First-principles data

HSE06 gives interstitial H near the Si$_3$N$_4$/Al$_{0.25}$Ga$_{0.75}$N interfaces on both polar faces (1.7 Å into the amorphous Si3N4 from interface 1, the metal face, (0001), of Al0.25Ga0.75N against Si3N4, bonded to 1 N at charge +1, bonded to 1 Ga at charge -1) (remark: one site in one model; the defect moves or rebonds away from this site; the H stays a proton, with its electrons on the stack's own atoms; this method missed its lab check) a spacing of the (q/q−1) and (q+1/q) charge transition levels, U_eff = ε(q/q−1) − ε(q+1/q), at q = 0 of -0.82 eV.